Calculated properties

crystal	symmetry	case	theory	remark	result	expt.
ordered MgSe₀.₇₅Te₀.₂₅	Cm	-	DFT-PBEsol	-	cell length a 15.73 Å; length of lattice vector b 4.308 Å; c lattice constant 7.443 Å; crystal density 3.445 g/cm^3; mean nearest-neighbor separation 2.597 Å; β (conventional cell) 118.1 deg	-
t-elemental selenium	-	at p = 6 GPa	PBE+D3(BJ)	-	cell length a 3.766 Å; c lattice constant 5.157 Å; crystal density 6.209 g/cm^3; mean nearest-neighbor separation 2.471 Å; smallest first-neighbour distance of selenium 2.471 Å; distance from Se to its farthest first-shell neighbor 2.471 Å	Se (hexagonal A8, P3121) at ambient pressure: a = 4.366, c = 4.954 Å; Se (metallic, P3121) at ambient pressure: density = 4.79 g/cm³ (298 K)
ordered Cd₀.₆Zn₀.₄S₀.₆Se₀.₄	R3m	-3% [1-100] uniaxial strain	DFT-PBEsol	-	cell length a 3.989 Å; c lattice constant 50.23 Å; crystal density 5.086 g/cm^3; mean nearest-neighbor separation 2.416 Å; smallest first-neighbour distance of selenium 2.448 Å; distance from Se to its farthest first-shell neighbor 2.625 Å	-
PbSiO₄	I4₁md	-	DFT-PBE	-	cell length a 6.694 Å; c lattice constant 6.117 Å; crystal density 7.251 g/cm^3; mean nearest-neighbor separation 1.831 Å	-
WMo2	Fmmm	-	DFT-PBE	-	cell length a 3.170 Å; length of lattice vector b 4.482 Å; c lattice constant 13.46 Å; crystal density 13.05 g/cm^3; mean nearest-neighbor separation 2.743 Å; smallest first-neighbour distance of molybdenum 2.741 Å	-
Ti₂Ni	Fd-3m	at p = 4.5 GPa	DFT-PBEsol	doubtful: the cell may not be fully relaxed	cell length a 11.04 Å; crystal density 6.100 g/cm^3; mean nearest-neighbor separation 2.482 Å; smallest first-neighbour distance of nickel 2.422 Å; distance from Ni to its farthest first-shell neighbor 2.837 Å; ΔV/V -2.765 %	Ti2Ni (E9_3, Fd-3m) at ambient pressure: a = 11.29 Å
AgO4I	I-42m	-2% biaxial strain in the (001) plane	PBE+D3(BJ)	-	cell length a 5.105 Å; c lattice constant 7.298 Å; crystal density 5.216 g/cm^3; mean nearest-neighbor separation 1.902 Å; smallest first-neighbour distance of iodine 1.807 Å; distance from I to its farthest first-shell neighbor 1.807 Å	unstrained AgO4I (I41/a): density = 5.57 g/cm³
VNiSn	Cmcm	-	DFT-PBE	-	cell length a 4.416 Å; length of lattice vector b 7.617 Å; c lattice constant 5.469 Å	-